DFT results

| Formula | Symmetry | Method | Calculated density [g/cc] | Average nearest-neighbor distance [Å] | a-axis lattice constant [Å] | b-axis lattice constant [Å] | c [Å] | Conventional unit cell angle β [deg] |
|---|---|---|---|---|---|---|---|---|
| W2Pt2S3Se5 | Pm | r²SCAN+rVV10 | 8.408 | 2.455 | 6.087 | 3.476 | 11.66 | 90.73 |